Calculated properties

a-Si3N4 surface bearing 4.3 NH2 groups and 4.3 NH groups per nm², reaction N-[C3H7Cl2Si]* + Hf(NMe2)4 → N-Hf(NMe2)3* + [C3H7Cl2Si]NMe2 (Hf(NMe2)4 = tetrakis(dimethylamido)hafnium) at a full inhibitor layer of trichloro(propyl)silane (bound by Si(nPr)Cl3 + H* → SiC3H7Cl2* + HCl; 2.6 per nm²), less one molecule per cell,, 1.16 nm² cell by HSE06-D3(BJ)//r²SCAN+rVV10 (remark: not checked against measurements; a higher saddle may lie on the way; from a constrained structure, not a true saddle; its edge-sharing tetrahedra may be unusually reactive; one patch of a glass that a learned potential made; the slab has a lower form) → transition-state level, with the zero of energy at the separated reactants 2.19 eV, ETS − EIS, with the adsorbed state as initial state (IS) 2.88 eV
Cl at the coincidence interface of Cu(111) with Ti-terminated TiN(111), one solute atom per 0.66 nm², matched at 4:3 surface cells, rotated by 30°, TiN strained by -2.4% and -2.4% by DFT (r2SCAN) (remark: not checked against measurements; an idealized interface, with no sites tried inside the TiN; the conductor would break within itself first) → fracture-surface segregation energy of a solute in Cu, from a bulk substitutional site to the Cu fracture surface, negative if bound -3.82 eV
zinc-blende-type AlN alloyed with Sc at a cation fraction of 16.7%, stress-free, one quasi-random Al40Sc8N48 cell by DFT (r2SCAN) (remark: not checked against measurements) → ΔE relative to wurtzite 95.2 meV per formula unit
polar Pca2₁ phase of ZrO2 with 3.12 cat.% Sr and compensating vacancies on 1.56% of O sites, (111) film at -1% biaxial strain, one quasi-random Zr31SrO63 cell, single domain, axis 1 the long one and 3 along the polarization as counted from fluorite by DFT (LDA) (remark: not checked against measurements) → piezoelectric modulus d33,f of a laterally clamped film along the surface normal -3.29 pm/V
amorphous In-Zn oxide (In:Zn = 1:1), In atom (bonded to 6 O; to 5 O without the defect; 2.67 Å from the defect) at interstitial H (charge -1; as a hydroxyl; nearest metals In at 2.6 Å, In at 2.6 Å, Zn at 2.7 Å, In at 2.7 Å and In at 2.9 Å) by HSE06 on r²SCAN geometries (remark: such values missed their lab check, which had only other elements; a learned potential made the glass; it may ionize in a larger cell; metals trap two of the electrons, and in HSE06 such forms are almost never as stable as charge +1) → ¹¹⁵In C_Q -307 MHz
monoclinic zirconia (P21/c, monoclinic), H interstitial defect neighboring interstitial O (H_i–O_i), charge 0, spin 1/2, about C1 symmetry, nucleus: Zr with 8 O at 2.10 to 2.40 Å, 2.21 Å from the atom with the most spin by DD-PBE0 on HSE06 geometries (remark: this charge is never the stable one; the isotropic part lacks core polarization) → ⁹¹Zr anisotropic hyperfine coupling constant b (A∥ = a + 2b) 0.52 MHz
polar orthorhombic (Pca21) HfO2 with Al on 6.25% of the cation sites and Nb on 6.25% of the cation sites, (001) film at 0% biaxial strain, one quasi-random Hf28Al2Nb2O64 cell, single domain, axis 1 the long one and 3 along the polarization as counted from fluorite by DFT (LDA) (remark: not checked against measurements) → stiffness coefficient C44 90 GPa, stiffness coefficient C55 89 GPa, stiffness coefficient C66 128 GPa
monoclinic HfO2 (P21/c), interstitial N, net spin 0 μB at charge +3 and 1 μB at charge +2 by HISS (remark: the host also self-traps holes; such values missed their lab check) → E_opt (vertical), hole photoionization to the valence band from charge +3 2.83 eV
Ge-doped monoclinic ZrO2 (P21/c) with 6.25% of cation sites substituted, stress-free, one quasi-random Zr30Ge2O64 cell by hybrid DFT (HSE06) → mean strain-clamped static permittivity, electronic plus ionic 19.2, smallest principal component of the clamped static dielectric tensor 16.7, intermediate principal value of the clamped static dielectric tensor 19.7, greatest principal value of the static relative permittivity tensor at zero strain change 21.3
cobalt monosilicide (P213, cubic), vanadium atom occupying a Co lattice site by DFT (r2SCAN) (remark: not checked against measurements; it's magnetic in only some functionals) → ΔEf relative to the most stable V site (Co-rich limit set by E_f = 0 for a native defect) 2.07 eV, ΔEf relative to the most stable V site (Si-rich limit set by E_f = 0 for a native defect) 0.00 eV, formation energy relative to the most stable V site, at the midpoint of the chemical potential range 0.39 eV
HfSiO4 (I41/amd), interstitial H, charge +1, C1 symmetry, atom: the defect's H, with 1 O and 1 Hf as neighbours by DFT (r2SCAN) → highest local vibrational mode (LVM) frequency with only this atom allowed to move 3095 cm⁻¹, Einstein-oscillator wavenumber ν̃_E for one atom vibrating along its second-stiffest axis in an otherwise rigid lattice 1211 cm⁻¹, lowest principal Einstein frequency of the atom with the rest of the lattice held fixed 787 cm⁻¹
Mg-doped, O-deficient tetragonal HfO2 (P42/nmc) with Mg on 3.12% of cation sites and compensating vacancies on 1.56% of O sites, clamped to the polar phase's (111) plane at 0% biaxial strain, in its own lowest orientation, one quasi-random Hf31MgO63 cell by DFT-PBEsol (remark: not checked against measurements; the tetragonal cell is distorted, and is tetragonal only on average) → mean high-frequency relative permittivity 5.06
Sr3Ti2O7 member of the Ruddlesden-Popper homologous series, (001) film at -0.5% biaxial strain, space group I4/mmm, the ideal Ruddlesden-Popper cell's axes a ≤ b by DFT (LDA) (remark: the same calculation in r2SCAN+rVV10 missed its lab check; r2SCAN+rVV10 missed a lab check of how strain shifts anatase's soft mode) → soft-mode frequency along the a axis 138 cm⁻¹, ω_soft (E ∥ b) 138 cm⁻¹, soft TO mode frequency for E ∥ c 199 cm⁻¹, fractional soft-mode contribution to ε_ion along a 0.33, ratio of the soft-mode dielectric strength to the ionic permittivity along b 0.33, soft-mode dielectric strength normalised to the sum over all polar phonons (E ∥ c) 0.34
peroxide defect formed by hole self-trapping (charge state +2) in a-InGaZnO4 (cooling rate 3 K/ps), on atoms within a few Å of an O site at the top of the valence band, originally bonded to Zn at 1.89 Å, Zn at 1.94 Å, Zn at 1.99 Å, Zn at 2.10 Å, Fermi level at the conduction band minimum, against the perfect film by DD-PBE0 (remark: a learned potential made the glass; not checked against measurements, and a related check on crystals missed; one site in one model) → energy of formation for charge state +2 3.69 eV
amorphous indium gallium zinc oxide with an atomic ratio of In:Ga:Zn = 2:1:2, In atom (bonded to 5 O; 2.87 Å from the defect) at interstitial H (charge +1; as a hydroxyl; nearest metals In at 2.6 Å, Zn at 2.7 Å, In at 2.7 Å, In at 2.7 Å and In at 2.8 Å) by LAK on r²SCAN geometries (remark: such values missed their lab check, which had only other elements; a learned potential made the glass) → ¹¹⁵In C_Q 274 MHz
subsurface interstitial P under the Ir(111) surface, 1.7 P atoms/nm², most stable site 2.15 to 4.3 Å deep by rev-vdW-DF2 (remark: this method missed its lab check on pure metals; a host atom moved far off its site) → phosphorus absorption energy (gas reference: PH3 minus 3/2 H2, negative for exothermic uptake) 2.54 eV, E − E(P on surface) 4.93 eV
vacant O site in amorphous In–Ga oxide (In:Ga = 1:1), 180-atom sample no. 1, Fermi level at the conduction band minimum, against ½O2 by DD-PBE0 (remark: a learned potential made the glass; not checked against measurements) → E_f + Em (lowest formation energy, long-range migration barrier), q = +2 3.88 eV
wurtzite gallium nitride, P atom occupying a N lattice site neighboring a H interstitial defect (P_N–H_i), charge +1, Cs symmetry by RPBE at r²SCAN's lattice (remark: the structure may be metastable in r2SCAN) → length of the defect's H-N bond 1.029 Å
short-circuited Pt(001)/PbTiO3(001)/Pt(001) capacitor with a tetragonal P4mm film, 17 cation planes thick, ending in TiO2, at -1% biaxial strain, fcc Pt strained to fit the film, abrupt single-domain model by r²SCAN+rVV10 (remark: not checked against measurements) → lowest eigenvalue of the in-plane strain tensor of the electrode matched to the film (tension positive) -2.4 %, higher principal epitaxial strain of the electrode on the film (tensile positive) -2.4 %
Cu (Fm-3m), Ge on Cu's site by DFT (r2SCAN) → defect relaxation volume (216-site supercell) 3.6 Å³, minimum interatomic distance between the defect atom and Cu 2.55 Å, Bader net charge of the germanium atom forming the defect -0.04 e
undercoordinated Si atom (two bonds to O, one to Si, one dangling) near the boundary between SiO2 and the (110) surface of Si0.75Ge0.25 strained to a Si substrate, 1.4 Å into the amorphous SiO2 from interface 1, total charge 0, reaction: Si-H + H′2 → Si-H′ + HH′ by r²SCAN+rVV10 (remark: one path at one site in one model; the same calculation in HSE06 missed its lab check) → initial-state energy EIS referenced to the isolated neutral passivated dangling bond and H2(g) 0.37 eV, energy of the activated complex (ref. charge-neutral passivated site alone and free H2) 2.30 eV, final-state energy relative to the isolated neutral passivated site and gas-phase H2 -0.06 eV
reaction Rh(CH2CHCHCH2)(Cp)* + H* → Rh(CH2CHCHCH2)* + CpH* on Rh(211) by optB88-vdW//rev-vdW-DF2 (remark: this method puts whole depositions too far uphill) → reaction energy at infinite separation of the adsorbed species -0.97 eV
amorphous indium gallium zinc oxide with an atomic ratio of In:Ga:Zn = 1:1:2, Zn atom (with a share of the trapped electrons; neighbours O at 1.96, 2.01 and 2.10 Å; nearest metal In at 2.75 Å; 1.94 Å from the defect) at an O vacancy holding one H (charge -1; as H on metal; the missing O was bonded to 2 In and 2 Zn; nearest metals In at 1.7 Å, Zn at 1.9 Å, Zn at 2.0 Å, Zn at 2.6 Å and Zn at 3.3 Å) by LAK on r²SCAN geometries (remark: such values missed their lab check; a learned potential made the glass; it may ionize in a larger cell; metals trap two of the electrons, and in HSE06 such forms are almost never as stable as charge +1; includes a lasting rearrangement of the glass) → ⁶⁷Zn C_Q 14.1 MHz, quadrupolar asymmetry parameter ηQ 0.69
H_i near the a-Al2O3/a-InGaZnO4 interface, 0.4 Å into the amorphous InGaZnO4 from interface 2, bonded to 1 O at charge +1, bonded to 1 In at charge -1 by hybrid DFT (HSE06) (remark: one site in one model; one charge is only metastable; the glass itself may hold the carrier; its depth differs with its charge; this method missed its lab check) → (+1/-1) charge transition level above the a-InGaZnO4 VBM 3.54 eV, trap depth below the conduction band of amorphous InGaZnO4, +1/-1 transition -0.92 eV, (+1/-1) charge transition level above the a-Al2O3 VBM 3.41 eV, trap depth below the conduction band of amorphous Al2O3, +1/-1 transition 2.02 eV